Crystal; Case; Method; Remark; XPS chemical shift ΔEb of the O 1s level relative to its mean in the defect-free film [eV]
InGaZnO₄ in the amorphous phase; "O atom (neighbours Ga at 1.85 Å (which has 4 O), Ga at 1.87 Å (3 O), Zn at 2.03 Å (4 O); 2.32 Å from the defect) at an O vacancy holding one H (charge -1; as H on metal; the missing O was bonded to 1 In, 1 Ga and 2 Zn; nearest metals Zn at 1.9 Å, Zn at 2.1 Å, In at 2.7 Å, Ga at 2.7 Å and Zn at 3.1 Å)"; r2SCAN ΔSCF; "not checked against measurements; a learned potential made the glass; metals trap two of the electrons, and in HSE06 such forms are almost never as stable as charge +1; without the cell's charged background, about 0.2 eV higher per unit of positive charge"; -0.21